Calculated properties

## Hg3 O2 Tl4 (#12)
r²SCAN+rVV10 results
total DOS at the Fermi energy calculated with SOC: 0.03 per eV per atom

## Ca2 Cu1 Ni3 Si4 (#115)
DFT (r2SCAN) results
shortest Ni–Si bond length: 2.32 Å
shortest Cu–Si bond length: 2.35 Å
shortest Ca–Si bond length: 3.04 Å

## Ag1 Y1 (#63)
DFT (r2SCAN) results
closest Ag–Ag contact distance: 2.97 Å
shortest Y–Ag bond length: 3.07 Å

## C5H14AsNO4 (P21)
r²SCAN+rVV10 results
modulus of the nitrogen nuclear quadrupole coupling e²Qq/h: 1.38 MHz
max. NQR freq. (N): 1.35 MHz

## selenium (Se) (#12)
r²SCAN+rVV10 results
closest Se–Se contact distance: 2.36 Å

## vanadium oxydifluoride (VOF2) (#1)
r²SCAN+U results
energy separation between the spin-up and spin-down valence band maxima: 0.09 eV
absolute difference between majority- and minority-spin CBM energies: 0.80 eV

## C4H13N3NiO6V2 (P-1)
r²SCAN+rVV10 results
elastic constant C24: 1.9 GPa
elastic constant C25: 1.6 GPa
elastic constant C26: 10.5 GPa
elastic constant C34: -2.3 GPa
elastic constant C35: -0.6 GPa
elastic constant C36: 1.6 GPa

## Au3 Ni1 (#123)
DFT (r2SCAN) results
real permittivity ε′ at 633 nm: -11
imaginary part of the dielectric constant at a wavelength of 633 nm: 16